CoPS in Pbca; HSE06 + spin-orbit coupling; thermoelectric power of the undoped crystal at 900 K: 526 μV/K
Ag$_2$MgGeSe$_4$ in I$\bar{4}$; HSE06 + spin-orbit coupling; thermoelectric power of the undoped crystal parallel to the a axis at 900 K: -672 μV/K; undoped c-axis Seebeck coefficient at 900 K: -654 μV/K
Ca3Rh(CN)3 in P63/m; HSE06 + spin-orbit coupling; thermoelectric power of the undoped crystal parallel to the a axis at 900 K: -503 μV/K; undoped c-axis Seebeck coefficient at 900 K: -459 μV/K
Ag$_2$HgSiTe$_2$Se$_2$ in C2; HSE06 + spin-orbit coupling; intrinsic Seebeck coefficient along the direction of highest electrical conductivity at 600 K: -342 μV/K; intrinsic Seebeck coefficient along the direction of highest electrical conductivity at 900 K: -343 μV/K; intrinsic Seebeck coefficient along the second most conductive axis at 600 K: -441 μV/K; intrinsic Seebeck coefficient along the second most conductive axis at 900 K: -320 μV/K; intrinsic Seebeck coefficient along the least conductive principal axis at 600 K: -583 μV/K; intrinsic Seebeck coefficient along the least conductive principal axis at 900 K: -324 μV/K
Ag$_2$HgGeTe$_4$ in I$\bar{4}$; HSE06 + spin-orbit coupling; thermoelectric power of the undoped crystal at 300 K: -424 μV/K; thermoelectric power of the undoped crystal at 600 K: -205 μV/K; thermoelectric power of the undoped crystal at 900 K: -127 μV/K
tetragonal TlInTe2 in I4/mcm; HSE06 + spin-orbit coupling; thermoelectric power of the undoped crystal parallel to the a axis at 600 K: 11 μV/K; thermoelectric power of the undoped crystal parallel to the a axis at 900 K: -23 μV/K; undoped c-axis Seebeck coefficient at 600 K: -624 μV/K; undoped c-axis Seebeck coefficient at 900 K: -447 μV/K
Pb2Ti3O8 in C2/m; r²SCAN + spin-orbit coupling; thermoelectric power of the undoped crystal at 900 K: 620 μV/K
Tm$_2$CdGe$_2$ in P4/mbm; hybrid DFT (HSE06); thermoelectric power of the undoped crystal parallel to the a axis at 300 K: 6 μV/K; thermoelectric power of the undoped crystal parallel to the a axis at 600 K: 14 μV/K; thermoelectric power of the undoped crystal parallel to the a axis at 900 K: 22 μV/K; undoped c-axis Seebeck coefficient at 300 K: -8 μV/K; undoped c-axis Seebeck coefficient at 600 K: -14 μV/K; undoped c-axis Seebeck coefficient at 900 K: -17 μV/K
MnAlSi in Pnma; r²SCAN + spin-orbit coupling (remark: The undoped crystal's own electrons and holes change the coefficient by 10 μV/K or more up to 10¹⁸ per cm³ at 600 K and up to 10¹⁹ at 900 K, and the second set's often at heavier doping and lower temperature too. Those values, of which some even have their sign reversed, hang on the gap, and on giving electrons and holes the same relaxation time); thermoelectric power of the undoped crystal parallel to the a axis at 600 K: 343 μV/K; thermoelectric power of the undoped crystal parallel to the a axis at 900 K: 166 μV/K; intrinsic S$_{bb}$(600 K): 76 μV/K; intrinsic S$_{bb}$(900 K): 20 μV/K; undoped c-axis Seebeck coefficient at 600 K: -890 μV/K; undoped c-axis Seebeck coefficient at 900 K: -582 μV/K
InAsTe3 in P21/m; r²SCAN + spin-orbit coupling (remark: The undoped crystal's own electrons and holes change the coefficient by 10 μV/K or more up to 10²⁰ per cm³ at 300 K, up to 10²¹ at 600 K and up to 10²¹ at 900 K, and the second set's often at heavier doping and lower temperature too. Those values, of which some even have their sign reversed, hang on the overlap, and on giving electrons and holes the same relaxation time. r2SCAN can close a real gap. HSE06 gives these bands a gap of 0.09 eV); intrinsic Seebeck coefficient along the least conductive principal axis at 300 K: 129 μV/K; intrinsic Seebeck coefficient along the least conductive principal axis at 600 K: 84 μV/K; intrinsic Seebeck coefficient along the least conductive principal axis at 900 K: 10 μV/K
La$_3$TiAs$_5$ in P6$_3$/mcm; r²SCAN + spin-orbit coupling (remark: The undoped crystal's own electrons and holes change the coefficient by 10 μV/K or more up to 10²¹ per cm³ at 300 K, up to 10²¹ at 600 K and up to 10²¹ at 900 K, and the second set's often at heavier doping and lower temperature too. Those values hang on the overlap, and on giving electrons and holes the same relaxation time. r2SCAN can close a real gap. HSE06 gives these bands no gap); thermoelectric power of the undoped crystal at 300 K: 14 μV/K; thermoelectric power of the undoped crystal at 600 K: 22 μV/K; thermoelectric power of the undoped crystal at 900 K: 27 μV/K
Cu$_2$ZnSnSeS$_3$ in P1; HSE06 + spin-orbit coupling; thermoelectric power of the undoped crystal at 600 K: -570 μV/K; thermoelectric power of the undoped crystal at 900 K: -343 μV/K